First-principles data

IrPt2PdSi4 (space group Pm, monoclinic), germanium replacing silicon (Ge_Si) (site 4 of 4), 12.5% Ge; DFT-LDA; density of states within about 0.4 eV of the Fermi energy: 0.247 states/eV per atom